At the r²SCAN level, KNa3C4N4 (space group Fmm2) (remark: doubtful: the cell and its end members may not have kept one structure) shows an energy of mixing from NaCN and KCN in the Pmmn structure of 9.313 meV/atom.